Task: estimate the r²SCAN+rVV10 result for h-BN-like GaN with 8.33% B substitution on the cation sublattice, layers constrained to be planar (clamped to the wurtzite phase's (0001) plane at -2% biaxial strain, one quasi-random Ga44B4N48 cell) (remark: not checked against measurements).
Answer: cell parameter a 3.063 angstrom and unit-cell dimension along the c axis 5.658 angstrom

Q: What does ωB97X-D3(BJ) give for gaseous MnH(CO)4 (name: tetracarbonylhydridomanganese)?
A: The Mn–H interatomic distance is 1.577 angstrom, the shortest Mn–C bond length (central atom to ligand) is 1.797 angstrom, the center-to-ligand d_max(Mn–C) is 1.854 angstrom, the smallest C–Mn–C bond angle is 90 deg, the largest ∠C–Mn–C is 161 deg and the smallest ∠(C–Mn–H) is 80 deg.